1. substitutional Mg on an Ga site near the amorphous Al2O3/amorphous InGa3Zn2O8 interface, within a-InGa3Zn2O8, 0.3 Å beyond interface 1, first shell of 4 O: TASK (remark: one site in one model; shallow levels aren't counted) stable charge state at the VBM of amorphous InGa3Zn2O8 0.00 e, stable charge state at the CBM of amorphous InGa3Zn2O8 -1 e
2. V_O–N complex near the a-HfO2/a-InGa3Zn2O8 interface, 0.1 Å deep in a-HfO2, measured from interface 2: TASK (remark: one site in one model; shallow levels aren't counted; the passivant doesn't stay bonded at the defect; the defect moves or rebonds away from this site; includes a wider rearrangement of the stack; a more oxidized form may be more stable; its depth differs with its charge) stable charge state at the VBM of amorphous InGa3Zn2O8 5 e